First-principles data

BiSbSe<sub>3</sub>, two-dimensional crystal | PET-OMat-S+D3(BJ) (machine-learned potential) | lowest zone-centre optic mode frequency (negative when imaginary) 46.34 cm-1
AgNO<sub>2</sub> (silver nitrite) (Imm2), +1.2% uniaxial strain along [100] | LDA | lowest zone-centre optic mode frequency (negative when imaginary) 16.15 cm-1
In<sub>2</sub>GaP<sub>3</sub> (Imm2), -2.4% uniaxial strain along [001] | GGA-PBEsol | lowest zone-centre optic mode frequency (negative when imaginary) 66.03 cm-1
NaPb (P4/mmm) | GGA-PBE | lowest zone-centre optic mode frequency (negative when imaginary) 98.88 cm-1
MoSeTe, two-dimensional crystal, +2.4% biaxial strain in its plane | MACE-MPA-0 (machine-learned potential) | lowest zone-centre optic mode frequency (negative when imaginary) 124.3 cm-1
Cu2NiPbS4 (I-4) | GGA-PBEsol | lowest zone-centre optic mode frequency (negative when imaginary) 68.22 cm-1
gray antimony (Sb) | PET-OMAD-S (machine-learned potential) | lowest zone-centre optic mode frequency (negative when imaginary) 92.05 cm-1
Pb<sub>2</sub>SnS<sub>2</sub>Se (I4mm) | MACE-MPA-0 (machine-learned potential) | lowest zone-centre optic mode frequency (negative when imaginary) -94.59 cm-1